Q: What does r2SCAN meta-GGA give for MgO (Fm-3m, No. 225)?
A: The shear elastic modulus is 135 GPa, the E-modulus is 319 GPa, the Poisson coefficient is 0.18, the density is 3.60 g/cc, the B is 167 GPa and the elastic anisotropy index Aᵁ is 0.17.
In the lab, MgO (Fm-3m) shows a shear modulus of 130.8 GPa, a Young's modulus of 320 GPa (cubic), a Poisson's ratio of 0.184 (rock salt, 293 K, Hill average of single-crystal constants, resonance), a density of 3.6 g/cm³ (periclase, 298 K) and a bulk modulus of 160.3 GPa (ground-state structure, not zinc-blende).

Task: estimate the r²SCAN shifted to the HSE06 gap with spin–orbit coupling result for SrMg2I6 (C2/m, No. 12).
Answer: long-wavelength limit of the optical refractive index n∞ 1.99, high-frequency dielectric constant 3.95, optical constant n at 589 nm 2.05, optical birefringence (λ → ∞) 0.036, birefringence Δn at 589 nm 0.042 and νd 23

Task: estimate the r2SCAN meta-GGA result for Sc4PTe3 (Cmmm, No. 65).
Answer: plasma frequency ωp 2.65 eV, vF,rms 3.63 ×10⁵ m/s, product of resistivity and mean free path 26.7 ×10⁻¹⁶ Ω m², minimum plasma frequency 2.07 eV, maximum plasma energy ħω_p 3.19 eV and resistivity–mean free path product along the best axis 19.5 ×10⁻¹⁶ Ω m²

Q: What does r2SCAN meta-GGA give for CsNa2Y2(BO3)(PO4)2 (Cmcm, No. 63)?
A: The CBM effective mass is 0.50 m_e.